DFT results

Crystal & Symmetry & System & Theory & Remark & Result \\
\hline
Kr + Mo system (two neutral atoms in free space) & - & zero of energy at infinitely separated atoms, lowest electronic state obtained & scalar-relativistic Hartree-Fock & not checked against measurements & interaction potential at an internuclear distance of 1.3 Å 62.92 eV; interaction potential at an internuclear distance of 1.4 Å 43.53 eV; interaction potential at an internuclear distance of 1.5 Å 30.54 eV; interaction potential at an internuclear distance of 1.6 Å 21.67 eV; interaction potential at an internuclear distance of 1.8 Å 11.28 eV; interaction potential at an internuclear distance of 2 Å 5.755 eV \\
an isolated pair of neutral Rb and Cd atoms & - & lowest electronic state found, spin-unrestricted & scalar-relativistic r2SCAN & - & N↑ − N↓ at 0.7 Å separation 3; N↑ − N↓ at 0.8 Å separation 1; N↑ − N↓ at 0.9 Å separation 1; N↑ − N↓ at 1 Å separation 1; N↑ − N↓ at 1.1 Å separation 1; N↑ − N↓ at 1.2 Å separation 1 \\
cubic W & Im$\bar{3}$m, No. 229 & F_i at the 71° mixed 1/2⟨111⟩ dislocation, b = 1/2⟨111⟩, line direction ⟨111⟩, slip plane (110), defect spacing of 8.2 Å along the line & DFT (PBEsol) & - & distance between F and its closest neighboring atom at the core 2.14 angstrom; Löwdin Q(F), core site -0.37 e; distance r from the core center, most stable site 2.0 angstrom; excess Voronoi volume of its most stable site in the clean dislocation core 7.0 % \\
gaseous Si(O)H2 & - & name: dihydridooxosilicon & ωB97X-D3(BJ) & - & q$_{Hirshfeld}$(Si) 0.55 e; q$_{Hirshfeld}$(O) -0.46 e; Hirshfeld net atomic charge on each hydrogen -0.05 e \\
Rh(acac)3 on Rh(211) & - & acac: acetylacetonate & RPBE//rev-vdW-DF2 & the same calculation in rev-vdW-DF2 missed its lab check & chemisorption or physisorption energy (negative if bound) 0.02 eV; ΔE$_{form}$ (ref. Rh(s), CH$_4$(g), H$_2$O(g), H$_2$(g)) 19.68 eV \\
(101)-oriented α-cristobalite SiO$_2$ with a single-silanol surface concentration of 4.9 × 10¹⁴ cm⁻² & - & surface O atom (bonded to Si, and to Hf of the adsorbate; 0.3 Å below the adsorbate-free surface's top heavy atom) beside the adsorbed product of the step O-HfI3* + NH3 → O-HfI2(NH2)* + HI (earlier: HfI4 binds at O-H and loses I as HI), θ = 0.61 nm⁻² & r2SCAN+rVV10 & the product may have lower forms & bond length d(O-Si) 1.62 angstrom; surface–adsorbate O–Hf bond length 1.92 angstrom \\
cubic SrTiO3 & Pm-3m & Y on Sr's site, with the pure elements as reservoirs & r2SCAN with HSE06 band edges & not checked against measurements & defect formation energy at mid-gap -1.95 eV; favored charge state for the Fermi level at the gap center 1 e \\
a-InGaZnO$_4$ & - & O atom (bonded to 3 Ga; 3.95 Å from the defect) at an O vacancy holding one H (charge +1; as H on metal; the missing O was bonded to 1 In and 2 Zn; nearest metals Zn at 2.0 Å, In at 2.1 Å, Zn at 2.3 Å, Ga at 2.8 Å and Ga at 3.0 Å) & DFT (r2SCAN) & such values missed their lab check; a learned potential made the glass & nuclear quadrupole coupling constant C_Q of ¹⁷O 5.26 MHz; asymmetry η$_Q$ of the quadrupole coupling tensor 0.28 \\
Y-doped antipolar orthorhombic Pbca ZrO$_2$ with 6.25% Y on the cation sites and 1.56% charge-compensating O vacancies on the O sites & - & coherent with the (001) plane of the polar phase at +2% biaxial strain, in its own most stable orientation, one SQS supercell (Zr$_{30}$Y$_2$O$_{63}$) & HSE06 on r2SCAN+rVV10 geometries & not checked against measurements & ΔE relative to the polar Pca2_1 film -8.3 meV per formula unit \\
gas-phase reaction Ir(iPr-amd)(CO)2 → Ir(iPr-amd)(CO) + CO & - & iPr-amd: N,N'-diisopropylacetamidinato & a collision-limit estimate on PBE0-D3(BJ) & not checked against measurements & log10(k∞,max/s⁻¹) at 200 °C -14.5; log10(k∞,max/s⁻¹) at 300 °C -8.8; log10(k∞,max/s⁻¹) at 400 °C -4.8 \\
bare Ru(0001) & - & reaction HfCl4 → HfCl3* + Cl* at a full inhibitor layer of butylphosphonic acid (bound by BuPO3H2 → PC4H10O3* + ½ H2; 5.7 per nm²), less one molecule per cell,, 1.57 nm² cell, gas at 10 Pa & transition-state theory on r2SCAN+rVV10 & not checked against measurements; from a constrained structure, not a true saddle; the inhibitors move aside, over an unknown barrier; the reference layer relaxed to a lower form; the top may be a constrained point on the way into the layer; with estimated vibrations & log10 of the site-normalised net rate (s⁻¹) at 150 °C, parallel reactions not considered -12.2; log10 of the site-normalised net rate (s⁻¹) at 250 °C, parallel reactions not considered -9.8; log10 of the site-normalised net rate (s⁻¹) at 350 °C, parallel reactions not considered -8.1 \\
first saddle point along the path for aqueous-phase Si–N cleavage by NH$_2$O⁻ in a Si(OH)$_3$–N(SiH$_3$)$_2$ cluster representing silicon nitride & - & 3 further explicit waters, etchant at 1 mol/L, associative path; at this point: Si-O forms & B3LYP-D4/C-PCM & - & length of the Si–N bond to the leaving group 1.742 angstrom; magnitude of the unstable-mode frequency 94 cm-1; Si···O distance for the bond being formed 2.395 angstrom; angle of the bond being formed to the leaving-group bond 81 degrees \\
hexagonal SiC (4H, P6₃mc) with 1.3×10²¹ Sb atoms/cm³ occupying 2.78% of the Si positions & - & neutral dopant in a periodic supercell, quasi-cubic site with 4 C neighbors, undoped r2SCAN lattice parameters, 3m site symmetry, without SOC & DFT (r2SCAN) & the same calculation in HSE06 missed its lab check; another form is close in energy, and other methods may prefer it & m*$_{opt}$ ∥ c (undoped host, rigid bands, same n) 0.694 m0; basal-plane (⊥ c) electron conductivity mass of the pristine host under equivalent rigid-band n-type doping 0.376 m0 \\
reaction AlH3(N(CH3)3)* → AlH3* + N(CH3)3* on Al-terminated θ-CuAl2(001) precovered with 2.2 dmap per nm² & - & 1.83 nm² cell, dmap: 1-dimethylamino-2-propoxide & r2SCAN+rVV10//rev-vdW-DF2 & the same calculation in rev-vdW-DF2 missed its lab check on clean surfaces' barriers; the surface itself rearranges; no saddle, and the path may rise further & proposed-path barrier height above the adsorbed initial state 0.28 eV; barrier along the proposed path, relative to the gas-phase reactant -0.97 eV \\
YGa2 & P6/mmm & r2SCAN structure & LAK + Boltzmann transport with a constant mean free path & not checked against measurements; the lattice has imaginary phonons at 295 K in one or more functionals & transverse ordinary magnetoresistance Δρ/ρ$_0$ (three-axis mean, B × mean free path = 100 T·nm) 0.60 %; transverse ordinary magnetoresistance Δρ/ρ$_0$ (three-axis mean, B × mean free path = 1000 T·nm) 24 %; longitudinal orbital magnetoresistance Δρ/ρ at Bℓ = 100 T nm, averaged over three axes 0.25 %; longitudinal orbital magnetoresistance Δρ/ρ at Bℓ = 1000 T nm, averaged over three axes 12 % \\
a-Si$_3$N$_4$ slab terminated by NH$_2$ (4.3 nm⁻²) and NH (4.3 nm⁻²) & - & (1,3-cyclohexadiene)(p-cymene)ruthenium adsorbed, A = 1.16 nm², P = 10 Pa & transition-state theory on r2SCAN+rVV10 & not checked against measurements; one patch of a glass that a learned potential made; the slab has a lower form & log10 of the equilibrium fractional coverage by the intact molecule at 250 °C, ignoring reactions -5.3 \\